{"formula": "HNiOCl", "sg": "Cm", "case": "parallel spin configuration", "xc": "DFT-PBEsol", "unit cell dimension a [angstrom]": 5.617, "b lattice parameter [angstrom]": 3.243, "unit-cell parameter c [angstrom]": 5.813, "crystal density [g/cc]": 3.686, "mean nearest-neighbour (NN) spacing [angstrom]": 1.564, "lab value": "HNiOCl (C19 type, hexagonal 6-layer cell, R-3m): density 3.57 g/cm³ (293 K, displacement in decalin)"}
{"formula": "BaSrSbCl", "sg": "R3m", "xc": "DFT-HSE06", "formation energy [eV/atom]": -1.7}
{"formula": "Ta3Mo5 intermetallic", "sg": "Imm2", "case": "at 2 GPa", "xc": "DFT-PBEsol", "DOS within ~0.2 eV of EF [states/eV per atom]": 0.483}
{"formula": "Rb2HCl", "sg": "P4/mmm", "xc": "DFT (LDA)", "lowest ω_opt(Γ) (< 0 if imaginary) [cm⁻¹]": 31.16}